DFT results

LaZrPd2Sb2 (P-3m1) by r²SCAN => mean Bader basin volume (La) 23.6 Å³, mean Bader basin volume (Zr) 15.2 Å³, mean Bader basin volume (Pd) 21.0 Å³, mean Bader basin volume (Sb) 27.6 Å³
Sr2Pd4Zn3Sn (P-4m2) by r²SCAN => unscreened plasma energy of free electrons 4.59 eV, least unscreened plasma energy over polarisations 3.64 eV, lowest plasmon 10.79 eV, plasmonic quality −ε1/ε2 at 633 nm 0.84, sunlight absorbed by an opaque piece 31 %, daylight through a 10 nm film 37 %
La2MgZnS5 (Cmc2_1) by r²SCAN => bulk over shear modulus 1.90, longitudinal sound speed 5.36 km/s, transverse sound speed 2.98 km/s, mean sound speed 3.31 km/s, Debye temperature 355 K, minimum lattice thermal conductivity 0.81 W/(m K)
C3H10I3NO3Pb (C2) by r²SCAN+rVV10 => elastic constant (C46) -0.9 GPa
La3Ge7 (Cmmm) by r²SCAN => absorption of a small sphere in water (400 to 700 nm) 15 μm²/μm³, absorption of a small sphere in water (700 to 1350 nm) 3.9 μm²/μm³
Cs2TlIF2 (P4/mmm) by r²SCAN+rVV10 shifted to the HSE06 gap => onset of direct absorption at 1 per μm 2.84 eV, computed onset above band gap 0.07 eV, onset of direct absorption at 10 per μm 4.36 eV, direct absorption at 589 nm 0.00 per μm, efficiency of an ideal solar cell 0.5 μm thick by direct absorption 6.0 %
Li2Mg3Si2 (R3m) by r²SCAN => mean electron mass 0.32 electron masses
La2NiCu3Ge4 (P-4m2) by r²SCAN => absorption of a small sphere in water (400 to 700 nm) 18 μm²/μm³, absorption of a small sphere in water (700 to 1350 nm) 7.1 μm²/μm³
ZrCu2Zn9 (P6/mmm) by r²SCAN => permittivity at 633 nm (ε1) -2.5, permittivity at 633 nm (ε2) 37
PuRh2Si2 (I4/mmm) by r²SCAN => net moment 0.00 μB per atom
LiAg2CuCl4 (Pmn2_1) by r²SCAN => energy of formation -0.95 eV per atom
Ba3ZnIn2 (Cmmm) by r²SCAN => density 5.28 g/cm³
Ti2CrCo (P4/mmm) by r²SCAN => interband ε2 (3 eV) 22, interband ε2 (5 eV) 10
Hf6RhGa2 (P-62m) by r²SCAN => field gradient Vzz (Rh) 19.6 ×10²¹ V/m², field gradient's asymmetry (Rh) 0.00, field gradient Vzz (Ga) 9.97 ×10²¹ V/m², field gradient's asymmetry (Ga) 0.00, quadrupole coupling size (Ga) 41.2 MHz, highest NQR line (Ga) 20.6 MHz
LaPd3Ga2 (P6/mmm) by r²SCAN => reflectance (450 nm) 43 %, reflectance (550 nm) 57 %, reflectance (633 nm) 60 %, reflectance (650 nm) 60 %
TlAc2AgS4 (Cmcm) by r²SCAN+rVV10 => mean Bader basin volume (Tl) 32.5 Å³, mean Bader basin volume (Ag) 20.8 Å³, mean Bader basin volume (Ac) 24.5 Å³, mean Bader basin volume (S) 31.8 Å³